Calculated properties

Ni3Cd4 (space group I4/mmm) by SOGGA → volume 15.1 Å³/atom
ZrAu2Al2 (space group P4/nmm), (100) surface, 6.1 Å film by HSE06 → density of states within about 0.2 eV of the Fermi level 0.487 states/eV per atom